Simulation summary

compound  symmetry  case  theory  remark  result
Y$_{2}$Sc$_{2}$AlN$_{5}$  R3m  -  GGA-PBE  doubtful: it includes the strain energy of another functional's geometry  formation energy per atom -1.63 eV per atom
Ga$_{3}$AlAsSb$_{3}$  R3m  +3% biaxial (0001) strain at constant perpendicular cell length  GGA-PBEsol  -  strain energy 19.20 meV atom⁻¹; average in-plane normal stress (+ tensile, − compressive) 3.611 GPa
ZrSi$_{7}$C$_{8}$  P3m1  -  PET-OMAD-S (machine-learned potential)  -  formation energy per atom -0.16 eV per atom
FeB-type TiSi  -  (001)-plane biaxial strain: -2.25%  PET-OMat-S (machine-learned potential)  -  strain energy 15.28 meV atom⁻¹; average in-plane normal stress (+ tensile, − compressive) -7.505 GPa